We ran GGA-PBEsol on Sc₇InN₈ in P4/mmm and found that its volume is 11.3 Å³/atom.

We ran r2SCAN meta-GGA on BeHg3Te4 in P-4m2 and found that its volume is 31.9 Å³/atom.